GaAl₂N₃ [Cm, No. 8] (39% unlike-species pairs, Cm ordering) was studied in PBE+D3 (remark: doubtful: it includes the strain energy of another functional's geometry), where its energy relative to the Cm order with 44% unlike pairs equals -0.732 meV/atom.
Within DFT-PBEsol, ordered CdS₀.₅Se₀.₅ [Cm, No. 8] is found to have an energy relative to the Cm order with 44% unlike pairs of 1.252 meV/atom.
Within DFT-PBEsol, MgZn₂O₃ [Cm, No. 8] (50% unlike-species pairs, Cm ordering) is found to have an energy relative to the Cm order with 44% unlike pairs of -0.651 meV/atom.
Within DFT-PBEsol, SnSi₂Ge₃ [Cm, No. 8] (50% unlike-species pairs, Cm ordering) is found to have an energy relative to the Cm order with 44% unlike pairs of -12.22 meV/atom.
Within PW91, InGa2Sb3 [Cm] (remark: doubtful: it includes the strain energy of another functional's geometry) is found to have an energy relative to the Cm order with 44% unlike pairs of 1.438 meV/atom.
In₂AlSb₃ [Cm, No. 8] was studied in DFT-PBEsol, where its energy relative to the Cm order with 44% unlike pairs equals -5.240 meV/atom.